According to r²SCAN+rVV10, VSnS3Se in P21/m has a near-Fermi-level density of states (DOS, window half-width ≈ 0.4 eV) of 0.488 states/eV per atom, a near-EF spin polarization of 58.49 % and a maximum local spin moment of 1.293 Bohr magnetons.